Calculated properties

LAK + Landauer transport predicts that Sc at the (10-12)[1-210] symmetric tilt grain boundary in hcp Ru (substituting for Ru, 5.84 solute atoms per nm²) (remark: the same calculation in r2SCAN missed its lab check on pure metals' clean boundaries; may not be converged) has an increase in resistance-area product over the clean boundary of 0.122 fΩ m², a resistance-area product of 0.672 fΩ m², a mean electron reflectivity of 54.0 % and a ballistic Landauer conductance per unit area of 0.8034 ×10¹⁵ S/m².
r²SCAN on r²SCAN+rVV10 geometries predicts that a surface Ga atom (bonded to 4 O, and to O of the adsorbate; 2.4 Å below the adsorbate-free surface's top heavy atom) beside intact adsorbed acetic acid on OH-terminated amorphous InGaZnO4 (6.9 OH nm⁻²) (coverage 0.86 per nm²) (remark: one small patch, and a learned potential made the glass; the surface is metastable, as it has a lower form) has an initial-state Bader charge of Ga (no core hole) of 1.94 e and an atoms-in-molecules (AIM) charge on Ga with the core vacancy present and its charge counted of 2.33 e.
DD-PBE0 on HSE06 geometries predicts that H(i) in monoclinic HfO2 [P21/c] (charge 0, spin 1/2, about C1 symmetry, nucleus: Hf with 7 O at 2.04 to 2.25 Å, 4.29 Å from the atom with the most spin) (remark: this charge is never the stable one) has a net spin within the atom's Voronoi cell of 0.006 electrons.
rev-vdW-DF2//r²SCAN+rVV10 predicts that the etch step (*Ge)(*Si)SiCl2 + Cl(g) → (*Si)SiCl3 + *Ge• (Cl• breaking the Si-Ge back bond, from the Si side; once the site has reacted with 1 Cl2) on Si0.5Ge0.5(100)-(2×1), with one Cl on each dimer atom (1.22 nm² cell) (remark: not checked against measurements; includes the strain of a crowded layer; one random arrangement of the alloy; without the halogen atom's spin-orbit coupling) has an adsorption energy before reaction (negative if bound) of -0.49 eV.
r²SCAN on HSE06 geometries gives N(O) in α-quartz SiO2 [P3221] (charge 0, spin 1/2, about C1 symmetry, nucleus: Si with 3 O at 1.61 to 1.62 Å and 1 N at 1.70 Å, 1.7 Å from the atom with the most spin, mean of 2 alike) a net spin within the atom's Voronoi cell of 0.005 electrons.
r²SCAN+rVV10 gives Cd single atom on freestanding graphene with a V6 hole (one C6 ring removed) edged by 6 substitutional N atoms (where it lands) (remark: the spin state depends on the k-mesh) a Hirshfeld-partitioned spin magnetization on Cd of 0.02 Bohr magnetons and a total spin moment M_tot of 0.98 Bohr magnetons.
optB88-vdW//r²SCAN+rVV10 predicts that the reaction [C5H7O2]* + Ru(tmm)(CO)3 → [C5H7O2]Ru(tmm)(CO)2* + CO (Ru(tmm)(CO)3 = tricarbonyl(trimethylenemethane)ruthenium) at a full inhibitor layer of acetylacetone (enol) (bound by Hacac → C5H7O2* + ½ H2; 3.4 per nm²), less one molecule per cell, on clean (100) surface of TiN (1.78 nm² cell) (remark: not checked against measurements; a structure isn't fully relaxed; from a constrained structure, not a true saddle) has a ΔE‡ relative to the separated reactants of 1.85 eV.
r²SCAN+rVV10 predicts that hydroxylated β-Ga2O3(010) (starting terminal/bridging OH = 5.8/5.8 nm⁻²) with F substituting for OH at a coverage of 8.7 F nm⁻² (1.37 nm² cell) (remark: a rebuilt layer, which a real surface needn't reach) has a number of back bonds broken in the simulation cell of 4.
r²SCAN+rVV10 gives wurtzite Al0.67Sc0.33N in which Zn replaces 6.25% of the cations and 2.08% of the N sites are left vacant for charge compensation (stress-free, one quasi-random Al29Sc16Zn3N47 cell) (remark: this method missed its lab check) an ε∞,⊥ of 5.14 and an electronic dielectric constant along [0001] of 5.42.
transition-state theory on optB88-vdW//r²SCAN+rVV10 (no better than guessing on published processes) gives the initial uptake of HfCl4 after the inhibitor pyrrole (100 Pa; a layer with a one-molecule gap in each cell wherever it stays) on bare copper(111) versus amorphous HfO2, OH coverage 6.7 nm⁻² (precursor at 10 Pa) (remark: r2SCAN+rVV10 missed its lab check on sticking probabilities; first steps on ideal surfaces, not a film's selectivity; one patch of a glass that a learned potential made; the limits are for a further step that takes 1 s or no time; this approach missed its lab check on selectivity; uptake on Cu(111) is rough; uptake on HfO2 is rough) a lower bound on log10(r_uptake on Cu(111) / r_uptake on HfO2) at 150 °C of -8.1 and an upper bound on log10 of the uptake-rate ratio, Cu(111) to HfO2, at 150 °C of 0.0.
r²SCAN predicts that a Ga atom (bonded to 5 O; 3.18 Å from the defect) at interstitial H (charge +1; as a hydroxyl; nearest metals Ga at 2.4 Å, In at 2.6 Å, In at 2.9 Å, In at 2.9 Å and In at 3.1 Å) in amorphous In-Ga-Zn oxide (In:Ga:Zn = 3:2:1) (remark: not checked against measurements; a learned potential made the glass; includes a lasting rearrangement of the glass; without the cell's charged background, about 0.2 eV higher per unit of positive charge; with the core hole its sign may differ) has a Ga 1s binding energy shift without final-state effects, relative to the Ga average in the defect-free film of -0.20 eV and a ΔEB(Ga 1s, initial state) with respect to the same site in the defect-free cell of 0.01 eV.
optB88-vdW//r²SCAN+rVV10 predicts that the reaction HfCp(NMe2)3 → C11H22HfN3* + H* (by C-H scission; HfCp(NMe2)3 = (cyclopentadienyl)tris(dimethylamido)hafnium) at a full inhibitor layer of benzenethiol (bound by PhSH → C6H5* + S* + ½ H2; 2.0 per nm²) on clean W(110) (1.48 nm² cell) (remark: not checked against measurements) has a ΔE‡ relative to the separated reactants of -0.31 eV, an activation energy from the adsorbed state of 0.85 eV and a ΔETS, inhibited minus uninhibited surface, each at its best site of 2.21 eV.
PBE0-D3(BJ)//ωB97X-D3(BJ) gives the gas-phase dissociative electron attachment e⁻ + HfCl3(NSi2H6) → HfCl2(NSi2H6)⁻ + Cl (remark: not checked against measurements) a thermochemical onset at 0 K of 3.94 eV.
B3LYP-D4/C-PCM gives the Ge–Ge bond-breaking reaction of F⁻ with GeH(SiH3)2-GeH3, a cluster model for SiGe, in water (3 further explicit waters, etchant at 1 mol/L, direct path with no adduct) (remark: this method missed its lab check; ωB97M-V's barriers for Ge and SiGe are far above those from measured etch rates) a Gibbs energy change at 25 °C on going from the structure at the foot of the ωB97M-V barrier to the one at its top of 169.9 kJ mol⁻¹.
r²SCAN+rVV10//rev-vdW-DF2 gives CH2C* dissociation to CHC* + H* over Si-terminated HfSi(210) (lattice constants b < c < a) (remark: the same calculation in rev-vdW-DF2 missed its lab check) an ETS − EIS, with the adsorbed reactant as initial state of 1.11 eV.
HSE06 gives the Va(Si)-S(Si) complex in diamond cubic Si (charge +1, spin 1/2, about Cs symmetry, nucleus: Si with 4 Si at 2.35 to 2.36 Å, 5.92 Å from the atom with the most spin, mean of 2 alike) (remark: the isotropic part lacks core polarization) a ²⁹Si HFC Axx (principal value of smallest magnitude) of -8.91 MHz, a middle principal silicon-29 HFC value by magnitude of -9.32 MHz and a largest-magnitude principal component of A(²⁹Si) of -15.1 MHz.
rev-vdW-DF2 predicts that the dissociation of adsorbed Ta(HCl)(NH2)Cl2 to adsorbed Ta(NH2)Cl2 and HCl on N-terminated ε-TaN(10-11) (remark: a reactant or product has no intact minimum) has a Ta–Cl distance in the transition state, breaking bond of 3.14 angstrom, a magnitude of the imaginary frequency at the transition state in the rigid-slab approximation of 50 1/cm, a q_Bader(ads) at the TS of 0.08 e and a ZPE difference between transition state and initial state of -0.02 eV.
r²SCAN predicts that Ag(Al) in α-Al2O3 [R-3c] (charge -2) (remark: such values missed their lab check) has an initial-state EB(defective) − EB(pristine) for O 1s, averaged over 3 atoms 2.1 Å from the defect center of -1.53 eV, an initial-state EB(defective) − EB(pristine) for O 1s, averaged over 3 atoms 2.5 Å from the defect center of -1.67 eV, an initial-state EB(defective) − EB(pristine) for O 1s, averaged over 3 atoms 3.0 Å from the defect center of -0.57 eV and an O 1s binding energy shift relative to defect-free bulk in the initial-state approximation (single atom 4.2 Å from the defect centre) of -1.11 eV.
CCSD(T)//ωB97X-D3(BJ) predicts that the H-loss channel forming ZnI⁻ in DEA to gaseous ZnHI (remark: not checked against measurements) has a thermochemical onset at 0 K of 0.95 eV.
PBEsol gives polar Pca2₁ ZrO2 with cation-site fractions of 3.12% In and 3.12% Nb (stress-free, one quasi-random Zr30InNbO64 cell, uniform polarization reversal with oxygen crossing the cation planes, through Pbcm) (remark: the same calculation in r2SCAN+rVV10 missed its lab check; real films switch at far lower fields) an intrinsic coercive field from the maximum slope of the switching path, forward of 14.3 MV/cm and an Ec (intrinsic, max. path slope, backward) of 14.3 MV/cm.
HISS gives a-In-Ga-Zn-O (In:Ga:Zn = 1:1:2) containing an O_i defect (at a site where it rests at charge 0 as a peroxide ion, with O bonded to Ga at 1.97 Å, Ga at 2.05 Å, and O bonded to Ga at 1.92 Å, Zn at 1.95 Å, Fermi level at the conduction band minimum, against ½O2) (remark: a learned potential made the glass; not checked against measurements, and a related check on crystals missed; one site in one model; includes a lasting rearrangement of the glass) an E_form, charge state -2 of -1.45 eV.
r²SCAN gives substitutional N on the O site in amorphous In-Zn-O (In:Zn = 2:1) (at an O site originally bonded to Zn at 1.87 Å, In at 2.04 Å, Zn at 2.05 Å) (remark: a learned potential made the glass; not checked against measurements, and a related check on crystals missed; a single hole may be bound too weakly; one site in one model; in a larger cell the conduction band may take its electrons) an effective correlation energy U of 0.44 eV.
ωB97M-V//ωB97X-D3(BJ) predicts that the gas-phase dissociation MoO2(NH2)2⁺ → MoO(NH2)2⁺ + O (remark: not checked against measurements) has an energy of dissociation at 0 K of 4.00 eV.
LDA on r²SCAN geometries predicts that 1/3[1-100](0001) slip in Re [P63/mmc] (under 2% compressive biaxial strain in the plane) (remark: not checked against measurements) has an unstable stacking-fault energy, relaxed only along the normal of 810 mJ/m² and a generalised stacking fault energy at complete slip, with relaxation restricted to the normal direction of 232 mJ/m².
r²SCAN predicts that Al(Nb) in NbSi2 [P6222] has an Ω_rel (supercell size: 243 sites) of -0.6 Å³, a distance from the point-defect atom to the closest silicon atom of 2.62 angstrom and a Bader charge on the Al point-defect atom of 1.98 e.
HSE06 gives O-vacancy defect near the interface of an amorphous Al2O3 film on amorphous InGa3Zn2O8 (0.7 Å into the amorphous Al2O3 from interface 1, at a site bonded to 3 Al, Fermi level at the VBM of amorphous InGa3Zn2O8, against O2 molecules) (remark: one site in one model; not checked against measurements) an E_form(q = +1) of 3.09 eV and an E_form(q = 0) of 6.43 eV.
B2GP-PLYP-D3(BJ)//ωB97X-D3(BJ) gives the gas-phase dissociative electron attachment e⁻ + Nb(NtBu) → Nb + NtBu⁻ (remark: not checked against measurements) a thermochemical onset at 0 K of 5.35 eV.
r²SCAN predicts that Li(Ta) in B-Ta2O5 (remark: the spin is unsure; this charge state isn't settled) has a m_loc(Li), q = +2, PAW-sphere projection of -0.01 Bohr magnetons, a m_loc(Li), q = +1, PAW-sphere projection of 0.00 Bohr magnetons and a m_loc(Li), q = -1, PAW-sphere projection of 0.00 Bohr magnetons.
r²SCAN+rVV10 predicts that the P21/c monoclinic phase of HfO2 with Al dopants on 3.12% of cation sites and Nb co-dopants on 3.12% (stress-free, one quasi-random Hf30AlNbO64 cell) has an average Born effective charge of Al of 3.50 e, an average Born effective charge of Hf of 5.14 e, an average Born effective charge of Nb of 6.09 e and an average Born effective charge of O of -2.56 e.
ωB97X-D3(BJ) predicts that the entrance-channel complex of the gas-phase RuF5 + SiH2Cl2 → RuClF4 + SiH2ClF exchange reaction (quartet) has a silicon–fluorine distance for the bond that the reaction forms of 2.69 angstrom and a Si-F Mayer bond order (bond formed by the reaction) of 0.07.
optB86b-vdW gives a parallel bilayer of WSe2 midway between AbA BcB and AbA CaC stacking (at -2% biaxial strain, sites lettered from the bottom, anions in capitals) (remark: not checked against measurements; sensitive to the choice of valence shells) a relative stacking energy (AbA BcB set to zero) of 14.39 meV per unit cell and an interlayer spacing d (between the facing atomic planes) of 3.337 angstrom.
RPBE//rev-vdW-DF2 gives CHD* on Mo(111) (chd: 1,3-cyclohexadiene) (remark: the same calculation in rev-vdW-DF2 missed its lab check) an adsorption energy (negative values indicate binding) of -0.95 eV and a reaction energy of formation from gaseous CH4 and gaseous H2 of 6.31 eV.